{"formula": "ScAl7N8", "sg": "Cm", "case": "Zn on Al's site, an ordered alloy, on the 2a site with 4 N neighbours at a mean 1.91 Å", "xc": "DFT-r2SCAN", "Bader charge on Zn for defect charge state q = -1 [e]": 1.08}
{"formula": "free-standing h-BN monolayer with one B vacancy and one Ni adatom, at 4% biaxial tensile strain", "xc": "HSE06+rVV10 on r2SCAN+rVV10 geometries", "remark": "not checked against measurements; assumes that the spin changes freely; leaving the opening costs more", "energy barrier for passing through the monolayer from the landing site [eV]": 0.16}
{"formula": "beta-Si3N4", "sg": "P63/m", "case": "interstitial C, net spin 1 μB at charge -3 and 0 μB at charge -4, in a metastable form at charge -3", "xc": "DFT-HSE06", "remark": "one charge is never the lowest (negative U); the same atoms are lower as another defect; an unsure charge correction", "mass-weighted lattice relaxation ΔQ between the -3 and -4 charge states [amu^½ Å]": 1.40, "maximum atomic displacement between charge states -3 and -4 [Å]": 0.18}
{"formula": "amorphous WO3 slab with a surface OH density of 4.1 per nm², modeling the native oxide on tungsten", "case": "tetrakis(dimethylamido)hafnium adsorbed, 1.46 nm² cell, gas at 10 Pa", "xc": "transition-state theory on rev-vdW-DF2//r2SCAN+rVV10", "remark": "not checked against measurements; one patch of a glass that a learned potential made", "log10 of the equilibrium fractional coverage by the intact molecule at 250 °C, ignoring reactions": -3.4}
{"formula": "TiSi2(001) (Strukturbericht C54, clean surface)", "case": "N atom (bonded to 2 C and Hf, and to Ti of the surface; one of 2 alike) of intact adsorbed Hf(NMe2)4, coverage 0.64 per nm²", "xc": "r2SCAN ΔSCF on r2SCAN+rVV10 geometries", "remark": "not checked against measurements; the thin slab distorts; the surface is metastable, as it has a lower form", "N 1s CLS (reference: N bonded to 2 C and Hf in gaseous Hf(NMe2)4, adsorbate-free surface WF added) [eV]": -0.86, "initial-state contribution to the N 1s core-level shift relative to N bonded to 2 C and Hf in gas-phase Hf(NMe2)4, with the work function of the adsorbate-free surface added [eV]": 1.21, "final-state (screening) part of the N 1s shift (relative to N bonded to 2 C and Hf in gaseous Hf(NMe2)4, after adding the adsorbate-free surface's work function) [eV]": -2.07}
{"formula": "hydroxylated m-HfO2(-111) with terminal and bridging OH coverages of 2.3 and 2.3 nm⁻²", "case": "C atom (bonded to 2 H and 2 C) of intact adsorbed Si(nPr)(OMe)3, coverage 0.76 per nm²", "xc": "PBEsol ΔSCF on r2SCAN+rVV10 geometries", "remark": "not checked against measurements", "core-level C 1s binding-energy shift (relative to C bonded to 2 H and 2 C in gaseous Si(nPr)(OMe)3) [eV]": -1.28}
{"formula": "decomposition of adsorbed Ti(HBr)(NH2)Br2 to adsorbed Ti(NH2)Br2 and adsorbed HBr on N/Ti-terminated TiN(100)", "xc": "harmonic transition-state theory on r2SCAN+rVV10//rev-vdW-DF2", "remark": "the same calculation in rev-vdW-DF2 missed its lab check on barriers; freeing the products takes more than this barrier; only an estimate, as no saddle converged; a reactant or product has no intact minimum", "log₁₀ of the forward rate constant kf (s⁻¹) at 200 °C": 9.8, "log₁₀ of the forward rate constant kf (s⁻¹) at 300 °C": 10.4, "log₁₀ of the forward rate constant kf (s⁻¹) at 400 °C": 10.8}
{"formula": "free pair of neutral calcium and iridium atoms", "case": "lowest electronic state found, relative to the separate atoms", "xc": "scalar-relativistic ωB97M-V", "remark": "not checked against measurements", "potential energy of interaction with the atoms 0.7 Å apart [eV]": 658.4, "potential energy of interaction with the atoms 0.8 Å apart [eV]": 384.3, "potential energy of interaction with the atoms 0.9 Å apart [eV]": 228.6}